First-principles data

With HSE06 hybrid DFT, we obtain for Ni_C in diamond (carbon) (charge 0, spin 1, about C3v symmetry, nucleus: C with 4 C at 1.52 to 1.55 Å, 3.91 Å from the atom with the most spin, mean of 6 alike) an A_iso(¹³C) of 12.3 MHz, an anisotropic ¹³C HFC A_aniso (A∥ = A_iso + 2A_aniso) of 1.75 MHz, a Voronoi spin population of the atom of 0.025 electrons, a s-orbital spin population in the atom's PAW sphere of 0.004 electrons and a net p-electron spin within the atom's projector augmented-wave sphere of 0.016 electrons. Calculations on the B_Si–V_Si pair in 3C-carborundum (F-43m, No. 216) (3C polytype, charge -1, spin 1, about Cs symmetry, nucleus: C with 1 B at 1.66 Å and 2 Si at 1.88 Å, 3.58 Å from the atom with the most spin) with HSE06 hybrid DFT (remark: the ground state is unsure; may be spin-contaminated) yield an A_iso(¹³C) of -25.4 MHz, an anisotropic ¹³C HFC A_aniso (A∥ = A_iso + 2A_aniso) of -20.8 MHz, a Voronoi spin population of the atom of -0.497 electrons, a s-orbital spin population in the atom's PAW sphere of -0.015 electrons and a net p-electron spin within the atom's projector augmented-wave sphere of -0.232 electrons.